Calculated properties

compound, system, method, remark, gain of s electrons in the atom's sphere (relative to the same atom without the defect)
amorphous InGaZnO4 of low density (5.53 g/cm³), "In atom (with a share of the trapped electrons; neighbours O at 2.14, 2.21, 2.22 and 2.56 Å; nearest metal Ga at 2.65 Å; 1.84 Å from the defect) at an O vacancy (charge 0; the missing O was bonded to 2 In and 1 Ga; nearest metals Ga at 1.8 Å, In at 1.8 Å, In at 2.7 Å, Ga at 2.9 Å and Zn at 3.3 Å)", r²SCAN, a learned potential made the glass, 0.13